With DFT (PBEsol), we obtain for the neutral point defect Sr$_\text{Tl}$ (site 2 of 2) in rhombohedral Cl6 Sn1 Sr1 Tl2 in No. 146 (30 atoms per supercell, pure elements as reference) a defect formation enthalpy ΔH$_f$ of -2.50 eV.
With DFT (PBEsol), we obtain for monoclinic Mg1 Te4 Y2(001) in No. 12 (13.1 Å thin film) a computed energy band gap of 0.00 eV.
With hybrid DFT (HSE06), we obtain for the neutral point defect V$_\text{Sr}$ in cubic Ca3 Pt1 Sr1 in No. 221 (40 atoms per supercell, pure elements as reference) (remark: doubtful: it includes the strain energy of another functional's geometry) a defect formation enthalpy ΔH$_f$ of 0.72 eV.
Calculations on tetragonal Ga5 Mn2 Ti1(100) in No. 139 (9.5 Å thin film) with vdW-DF-C09 yield a computed energy band gap of 0.00 eV.
Calculations on the (010) surface of Mg4La2PtCu in Amm2 (8.7 Å film) with DFT (r2SCAN) yield a surface energy of 1.01 J/m².
With hybrid DFT (HSE06), we obtain for the (100) surface of LaGaAl3 in I4mm (10.6 Å film) an electron work function of 3.75 eV.
Calculations on the point defect Nb$_\text{Zn}$ in zinc-blende ZnS in No. 216 (sublattice concentration 1/16) with DFT (r2SCAN) yield a ΔE$_{sub}$ of 2.82 eV.
With BLYP, we obtain for a neutral Fe-on-Ag antisite (site 2 of 2) in FeAg2ZnO4 in P2/m (32-atom cell) an electronic density of states near the Fermi level (within about 0.4 eV) of 0.566 states/eV per atom, a spin polarization near E$_F$ of -45.82 %, a total magnetization of the cell of 15.85 μB and a largest local magnetic moment (spin contribution) of 3.167 μB.